diamond (C), substitutional sulfur atom paired with a substitutional sulfur atom, charge -1, spin 1/2, about Cs symmetry, nucleus: C with 4 C at 1.43 to 1.60 Å and 1 S at 2.08 Å, 2.08 Å from the atom with the most spin; HSE06; A_iso(¹³C): 44.4 MHz; ¹³C anisotropic hyperfine parameter b (A∥ = a + 2b): 1.03 MHz; net unpaired spin inside the atomic Voronoi polyhedron: 0.015 electrons; s-orbital spin population in the atom's PAW sphere: 0.006 electrons; p contribution to the site's PAW-sphere spin magnetisation: 0.001 electrons